When Cu4S3 [P63/m] (face: (1 0 0)) is calculated with r2SCAN, the surface energy γ of the (100) face with its energetically favored termination is 0.37 J/m2.
We ran r2SCAN+rVV10 on Li4TaCu3P4 [P-43m] (face: (1 0 0)) and found that its surface energy γ of the (100) face with its energetically favored termination is 0.66 J/m2.